First-principles data

Compound & Space group & System & Method & Remark & Result \\
\hline
Hf$_2$SnS$_5$Se & P3m1 & biaxially strained by +3% in the (0001) plane & HSE06+D3 & - & length of lattice vector a 3.756 angstrom; c-axis length 18.01 angstrom; mass per unit volume 5.394 g/cm^3; mean nearest-neighbour (NN) spacing 2.581 angstrom; shortest Se–neighbor distance in the first coordination shell 2.677 angstrom; maximum first-shell bond length around selenium 2.677 angstrom \\
Cd$_3$GeO & Pm-3m & - & DFT-PBEsol & - & ΔH$_f$ -0.1 eV atom⁻¹ \\
C$_{17}$H$_{10}$N$_5$O$_8$Se$_4$ & P-1 & - & HSE12s & doubtful & electron effective mass 6.14 mₑ \\
MgSn$_2$Cl$_6$ & C2/m & - & revM11 & - & calculated min. direct gap 9.072 eV \\
Sr$_2$LaNbO$_6$ & C2/m & - & mBJ & - & calculated min. direct gap 4.385 eV \\
Ti$_2$NbCu$_6$Al$_3$ & P4/mmm & biaxially strained by -1.5% in the (001) plane & DFT-PBEsol & - & density of states within about 0.4 eV of the Fermi energy 0.626 states/eV per atom; spin polarization P close to the Fermi level -0.20 %; maximum spin magnetic moment on a single atom 0.370 μB; strain energy E$_s$ 2.990 meV per atom; ⟨σ$_∥$⟩ (tension positive) -2.328 GPa \\
ScLiO$_2$ & P6$_3$/mmc & - & RPA@r2SCAN & - & ΔH$_f$ -3.1 eV atom⁻¹ \\
C$_{12}$H$_{10}$Cl$_2$HgN$_2$O$_4$ & P-1 & at 1 gigapascals & HSE06+D3 & - & maximum first-shell bond length around nitrogen 1.333 angstrom; change in cell volume -6.744 % \\